DFT results

clean Ru(0001) surface versus an a-HfO₂ surface with 6.7 OH groups per nm², initial uptake of tetrakis(tert-butoxo)hafnium after the inhibitor butylphosphonic acid (100 Pa; a full layer wherever it stays), precursor partial pressure 10 Pa by transition-state theory on optB88-vdW//r2SCAN+rVV10 (no better than guessing on published processes) (remark: r2SCAN+rVV10 missed its lab check on sticking probabilities; first steps on ideal surfaces, not a film's selectivity; one patch of a glass that a learned potential made; this approach missed its lab check on selectivity; uptake on HfO2 is rough; uptake on Ru(0001) may be too low) → log10 of the Ru(0001)/HfO₂ uptake rate ratio at 150 °C -41.9, log10 of the Ru(0001)/HfO₂ uptake rate ratio at 250 °C -33.6